Calculated properties

| crystal | case | theory | remark | result |
|---|---|---|---|---|
| amorphous HfSiO4 network | reaction Si-O + HBr → Si-Br + H-O of one molecule with one Si-O bond, for one representative 1.62 Å Si–O bond, attacked Si coordinated by 4 O, leaving O by 2 Si, Si–O–Si angle 138° | rev-vdW-DF2 on r2SCAN+rVV10 geometries | barely checked against measurements; a learned potential made the glass; probably about 0.2 eV too low, to judge by coupled cluster on molecules; the search is unsure in glasses with a metal | reaction barrier measured from the free molecule and the empty glass 2.06 eV; energy barrier relative to the most stable pre-reaction complex at the bond 1.75 eV |
| bare (001) surface of C54-TiSi2 | C atom (bonded to 3 H and N; one of 4 alike) of intact adsorbed Hf(NEtMe)4, adsorbate coverage of 0.64 per nm² | r2SCAN on r2SCAN+rVV10 geometries | the thin slab distorts; the surface is metastable, as it has a lower form | initial-state Bader charge of C (no core hole) 0.31 e; q_Bader(C) with the core hole (hole charge included) -0.82 e; Bader electron gain ΔN of the adsorbate in response to core ionization (overestimates the transferred charge) 0.49; peak-to-peak variation of the initial-state carbon 1s shift among like atoms 0.48 eV |
| clean hexagonal La2O3(0001) | reacted B2H6 (rearranged), adsorbate coverage of 0.83 per nm² | r2SCAN on r2SCAN+rVV10 geometries | other products may be lower | vacuum level (VL) shift due to the adsorbate, referenced to the adsorbate-free surface 0.76 eV |
| OH/H-terminated Si0.5Ge0.5(100) (OH on Si and H on Ge in each dimer, alternating sides of the row) | etch step (*Ge)(*GeH)(*Si)Si(OH) + HCl(g) → (*Ge)(*Si)SiCl(OH) + *GeH2 (HCl breaking the Si-Ge dimer bond), Si site with initial bond lengths Si–O 1.66 Å, Si–Si 2.36 Å, Si–Ge 2.40 and 2.46 Å, cleavage of the 2.46 Å bond, 1.22 nm² surface cell | HSE06-D3(BJ)//r2SCAN+rVV10 | its k-points omit Γ, so the gap may be too wide; one random arrangement of the alloy | calculated initial thin-slab band gap including surface states 1.89 eV; pre-reaction highest occupied energy level of the slab with respect to vacuum -4.99 eV; energy of the lowest unoccupied state of the initial slab, referenced to vacuum -3.10 eV; calculated post-step slab gap (thin slab, incl. surface states, free of gaseous products) 1.97 eV; E_HOMO − E_vac of the slab (after the step, any gaseous product desorbed) -5.11 eV; slab LUMO energy vs. vacuum after reaction, with any gas-phase product removed -3.14 eV |